First-principles data

| Formula | Space group | Case | Method | Result |
|---|---|---|---|---|
| orthorhombic DyNiIn2 | Cmcm, No. 63 | - | PBEsol | magnetic moment 1.20 μB per atom |
| tetragonal Ti5Ga11 | P4mm, No. 99 | Cd replacing Ga (site 7 of 7), 9.09% Cd-doped | r²SCAN | mean density of states in a window of roughly ±0.4 eV centred on EF 0.393 states/eV per atom |
| monoclinic K4AgAuP2 | C2/m, No. 12 | neutral Au self-interstitial, cell size N_atoms = 32 | r²SCAN | largest displacement of a host atom 0.600 Å |
| orthorhombic Mg8Pd2Sn3 | Cmmm, No. 65 | (100)-oriented surface, 13.0-Å-thick slab | OFR2 | computed band-gap energy 0.00 eV |